Calculated properties

A neutral antimony vacancy (V_Sb) in rhombohedral Al8P4Sb3As (R3m) (32-atom simulation cell, with respect to the elemental phases) was studied in PET-OMat-S (machine-learned potential), where its formation energy E_f equals 2.67 eV.
Within rev-vdW-DF2, a sheet of hexagonal indium(II) sulfide (InS) (P6_3/mmc) (2-layer stack) is found to have an energy of cleavage of 0.26 J/m2.
Within PBEsol, aluminum at the carbon position (Al_C) (site 1 of 3) in monoclinic C3GeSi6 (Cm) (site fraction 1/9) is found to have an a-axis lattice constant of 5.893 Å, a b-axis length of 3.405 Å, a lattice parameter c of 14.75 Å, a ⟨dNN⟩ (dopant site, 4-fold coordination) of 2.332 Å and a lattice volume change on a per-atom basis of 6.881 %.
Sr2Ca4SnGeO2 (Cmmm) was studied in HSEsol (remark: doubtful: it includes the strain energy of another functional's geometry), where its enthalpy of mixing ΔH_mix from the P4/mmm end members Sr6SnGeO2 and Ca6SnGeO2 equals 21.65 meV per atom.
The (101) surface of θ-Al2Cu (I4/mcm) (3.7 Å film) was studied in MACE-MPA-0 (machine-learned potential), where its surface energy σ equals 1.02 J/m2.
orthorhombic ordered Rb0.5Na0.5O (Pmmn) was studied in PBEsol, where its electron effective mass equals 0.93 m₀.
a beta-trigermanium tetranitride(0001) slab (P6_3/m) (4.7 Å thick film) was studied in PBE, where its electron affinity equals 5.77 eV.
The (100) surface of NbP (I41md) (5.0 Å film) was studied in PBE, where its average nearest-neighbor distance equals 2.459 Å, its geometric slab thickness excluding atomic radii equals 3.334 Å and its minimum interatomic distance equals 2.388 Å.
Within LDA, Cu3Au-type MnPt3 is found to have a magnetic moment per atom of 1.06 Bohr magnetons per atom. In experiments on it, the saturation moment per atom is 1.03 μB (Cu3Au type, 77 K).
Within r²SCAN+D3(BJ)-ATM, tin at the niobium position (Sn_Nb) in orthorhombic Mo2WNbTa2 (Cmm2) (site fraction 1/4) (remark: doubtful: it includes the strain energy of another functional's geometry) is found to have a substitution energy of 0.69 eV.
A neutral cadmium vacancy (V_Cd) (next to 3 S and 1 Se) in trigonal Cd4SSe2Te (P3m1) (supercell size: 32 atoms) was studied in PBE (remark: doubtful), where its total spin magnetic moment of the cell equals 0.274 Bohr magnetons and its maximum local spin moment equals 0.108 Bohr magnetons.
A sheet of Bi5SbTe9 was studied in PBEsol, where its electron affinity equals 4.42 eV.